| Crystal | Symmetry | Case | Method | Remark | Formation energy [eV per atom] | experiment |
|---|---|---|---|---|---|---|
| TiO2 | P3221 | - | SevenNet-0 (machine-learned potential) | - | -3.0 | TiO2 (phase not stated): formation enthalpy -912 kJ/mol (298 K) |
| AuCoSi2 | Pmn2_1 | - | PET-OMat-S (machine-learned potential) | - | -0.1 | - |
| AsBr5Mg4 | P-62m | - | LDA | - | -1.4 | - |
| HSi3 | P-3m1 | - | rev-vdW-DF2 | - | 0.0 | - |
| Zr2VN3 | P-3m1 | - | LDA | doubtful: it includes the strain energy of another functional's geometry | -1.9 | - |
| C4NbTa2Ti | Cmmm | - | PBEsol | doubtful: it includes the strain energy of another functional's geometry | -0.8 | - |
| SnGe3C4 | - | sheet | SevenNet-0 (machine-learned potential) | - | 1.2 | - |
| W2MoSi6 | Fmmm | - | PBE | - | -0.4 | - |